Simulation summary

| compound | space group | method | remark | energy of mixing ΔE_mix (reference states: Zn2Ga3Al3 and Zn2Ga3In3, both in space group Immm) [meV/atom] |
|---|---|---|---|---|
| ordered ZnGa1.5Al0.25In1.25 | C2/m | MACE-MPA-0 (machine-learned potential) | doubtful: the cell and its end members may not have kept one structure | 22.24 |